First-principles data

formula; symmetry; system; theory; remark; result
ScAgGe; P-62m, #189; (10-10)-oriented surface, thickness t = 9.8 Å; DFT (PBE); -; mean density of states in a window of roughly ±0.2 eV centred on EF 0.586 states/eV per atom
Co2FeAl; Fm-3m, #225; -; DFT (LDA); doubtful; "mean density of states in a window of roughly ±0.2 eV centred on EF 0.357 states/eV per atom; DOS spin polarization near EF 27.38 %"
ordered Hf0.5Zr0.5Se2; R-3m, #166; (11-20)-oriented surface, thickness t = 7.5 Å; DFT (PBE); doubtful; mean density of states in a window of roughly ±0.2 eV centred on EF 0.278 states/eV per atom
YVSi2; Pmc21; -; DFT (LDA); doubtful; mean density of states in a window of roughly ±0.2 eV centred on EF 0.438 states/eV per atom
rock-salt hafnium nitride; -; (001)-oriented surface, thickness t = 13.5 Å; DFT (PBE); -; mean density of states in a window of roughly ±0.2 eV centred on EF 0.283 states/eV per atom
D023 zirconium trialuminide; -; (100)-oriented surface, thickness t = 4.0 Å; DFT (PBE); -; mean density of states in a window of roughly ±0.2 eV centred on EF 0.686 states/eV per atom
W2MoSi6; C2/m, #12; -; rev-vdW-DF2; -; mean density of states in a window of roughly ±0.2 eV centred on EF 0.087 states/eV per atom
NaSnS2; R-3m; (11-20) surface, 3.8 Å film; DFT (PBE); -; mean density of states in a window of roughly ±0.2 eV centred on EF 0.568 states/eV per atom